DFT results

Compound	Space group	Functional	Energy relative to the P4/mmm order [meV/atom]
calcium magnesium oxide	Imma, #74	DFT-PBE	-35.96